Calculated properties

Sc3InAl3N7 (Cm), Zr substituting for Sc (site 3 of 3), 1 in 9
functional: MACE-MPA-0 (machine-learned potential)
energy of substitution: 0.54 eV

C$_{3}$GeSi$_{3}$Sn (Amm2), As$_{C}$ (4-fold site), substitution level 1/12
functional: r²SCAN
energy of substitution: 1.48 eV

zinc-blende HgSe, Zr$_{Hg}$, substitution level 1/16
functional: HSE06
remark: doubtful
energy of substitution: -1.20 eV

In$_{2}$Ru (P4/mmm), Mg$_{In}$, substitution level 1/16
functional: HSE06
energy of substitution: -0.03 eV

BaS$_{3}$Te (Pnma), Pb$_{Ba}$, substitution level 1/8
functional: MACE-MPA-0 (machine-learned potential)
energy of substitution: 3.81 eV

BiO$_{2}$Y$_{2}$ (I4/mmm), Ge$_{Bi}$, substitution level 1/5
functional: LDA
remark: doubtful: it includes the strain energy of another functional's geometry
energy of substitution: 1.19 eV

PbSSnTe (P1), Se$_{Te}$ (next to 2 Pb and 4 Sn), substitution level 1/8
functional: SevenNet-0 (machine-learned potential)
energy of substitution: -0.29 eV

LaSSbZn (R-3m), Sc$_{La}$, substitution level 1/8
functional: optPBE-vdW
energy of substitution: 1.20 eV

Al$_{3}$Cu$_{2}$NiZr$_{3}$ (P31m), Ag$_{Cu}$, substitution level 1/6
functional: LDA
remark: doubtful: it includes the strain energy of another functional's geometry
energy of substitution: 0.56 eV

monoclinic Ba$_{2}$BiO$_{6}$Ta, Ni$_{Bi}$, substitution level 1/4
functional: r2SCAN+rVV10
energy of substitution: 0.96 eV

SiS2 (P21/c), Pt substituting for Si, 1 in 12
functional: r2SCAN+D3(BJ)
energy of substitution: 3.44 eV

D022 Ga$_{3}$Hf (I4/mmm), In$_{Ga}$ (site 2 of 2), substitution level 1/27
functional: r²SCAN
energy of substitution: 0.44 eV

Hf3ZrCo2 (Pmc21), Ni substituting for Co (next to 5 Hf and 2 Zr), 1 in 8
functional: PET-OMat-S (machine-learned potential)
energy of substitution: -0.01 eV

Ca$_{4}$O$_{6}$Pd (R-3c), La$_{Ca}$ (6-fold site), substitution level 1/16
functional: r2SCAN+D3(BJ)
energy of substitution: 0.19 eV

CdN$_{2}$Si (Pna2$_{1}$), P$_{N}$ (site 2 of 2), substitution level 1/16
functional: HSE06
remark: doubtful: it includes the strain energy of another functional's geometry
energy of substitution: 2.07 eV

BW$_{2}$ (I4/mcm), Y$_{W}$, substitution level 1/16
functional: r2SCAN+SOC
energy of substitution: 2.01 eV

Mg3Pb5S8 (Amm2), Be substituting for Mg (site 1 of 2), 1 in 6
functional: mBEEF
remark: doubtful: it includes the strain energy of another functional's geometry
energy of substitution: 1.58 eV

AlPtRuTi (P4mm), Nb$_{Ti}$, substitution level 1/8
functional: r²SCAN
energy of substitution: 1.50 eV

Al$_{3}$As$_{2}$In$_{3}$P$_{4}$ (P3m1), S$_{P}$ (site 4 of 4), substitution level 1/12
functional: LDA
remark: doubtful: it includes the strain energy of another functional's geometry
energy of substitution: -0.01 eV

Al3P2As (P-4m2), Si substituting for Al (site 4 of 4), 1 in 24
functional: HSE06
energy of substitution: 2.15 eV

orthorhombic Cu2GeSe3 (Imm2), S substituting for Se (next to 3 Cu and 1 Ge), 1 in 15
functional: HSE06
remark: doubtful: it includes the strain energy of another functional's geometry
energy of substitution: -0.18 eV

Ga$_{5}$Mn (I4/mcm), Zn$_{Ga}$ (9-fold site), substitution level 1/20
functional: r²SCAN
energy of substitution: 0.19 eV

PdAl2 (Fm-3m), Zr substituting for Al, 1 in 16
functional: AM05
remark: doubtful: it includes the strain energy of another functional's geometry
energy of substitution: 0.76 eV

AgCuIn$_{4}$ (Fmmm), Li$_{Cu}$, substitution level 1/4
functional: PBEsol
energy of substitution: -0.48 eV

Si2N2O (Cmc21), H substituting for O, 1 in 12
functional: LDA
remark: doubtful: it includes the strain energy of another functional's geometry
energy of substitution: 7.07 eV

B$_{4}$InP$_{5}$ (Imm2), Cd$_{In}$, substitution level 1/5
functional: HSE06
energy of substitution: -0.12 eV

fluorite-type CoSi$_{2}$, Cd$_{Co}$, substitution level 1/16
functional: optB86b-vdW
remark: doubtful: it includes the strain energy of another functional's geometry
energy of substitution: 3.86 eV

Al$_{3}$Ga$_{3}$N$_{7}$Sc (Cm), Cd$_{Al}$ (site 2 of 3), substitution level 1/9
functional: PBEsol
energy of substitution: 5.47 eV

zinc-blende AlP (F-43m), W substituting for Al, 1 in 27
functional: PBEsol
remark: doubtful
energy of substitution: 3.72 eV

mitrofanovite Pt$_{3}$Te$_{4}$ (R-3m), vanadium replacing platinum (next to 3 Pt and 3 Te), substitution level 1/12
functional: r2SCAN+SOC
remark: doubtful: it includes the strain energy of another functional's geometry
energy of substitution: 0.42 eV

y-O$_{7}$Si$_{2}$Y$_{2}$, W$_{Y}$, substitution level 1/8
functional: rMS-RPBEl
remark: doubtful: it includes the strain energy of another functional's geometry
energy of substitution: 8.81 eV

AgKSe (P4/nmm), Pb$_{Ag}$, substitution level 1/8
functional: r2SCAN+SOC
energy of substitution: 1.44 eV